| crystal | system | functional | remark | change in adsorption energy relative to the clean surface (positive = weaker binding) [eV] |
|---|---|---|---|---|
| CH3CH2O on (111)-oriented iridium with a preadsorbed MeCp density of 1.9 × 10¹⁴ cm⁻² | A = 1.61 nm² | r2SCAN+rVV10//rev-vdW-DF2 | the same calculation in rev-vdW-DF2 missed its lab check on clean surfaces; the clean surface's cell may differ in width | 0.20 |